{"compound": "BaPd2Si", "space_group": "P6_3/mmc, No. 194", "method": "DFT-r2SCAN", "plasma frequency [eV]": 5.74, "rms Fermi velocity [×10⁵ m/s]": 7.45, "resistivity times mean free path [×10⁻¹⁶ Ω m²]": 12.2, "lowest plasma frequency [eV]": 1.24, "highest plasma frequency [eV]": 6.98, "resistivity times mean free path along best axis [×10⁻¹⁶ Ω m²]": 8.39}
{"compound": "ScZrMnCo3", "space_group": "R3m, No. 160", "method": "DFT-r2SCAN", "nearest neighbours (Mn–Co) [Å]": 2.46, "nearest neighbours (Sc–Co) [Å]": 2.87, "nearest neighbours (Zr–Co) [Å]": 2.88}
{"compound": "CsBiSe2", "space_group": "R3m, No. 160", "method": "r2SCAN+rVV10 shifted to the HSE06 gap", "refractive index at long wavelengths": 2.93, "electronic permittivity": 8.60, "refractive index at 589 nm": 3.48, "birefringence at long wavelengths": 0.232, "birefringence at 589 nm": 0.468, "onset of direct absorption at 1 per μm [eV]": 2.26}
{"compound": "Cr4Rh4Ir5", "space_group": "I4/m", "method": "DFT-r2SCAN", "states at the Fermi level per eV per atom of its element (Cr 3d)": 0.65, "states at the Fermi level per eV per atom of its element (Rh 4d)": 0.71, "states at the Fermi level per eV per atom of its element (Ir 5d)": 0.58}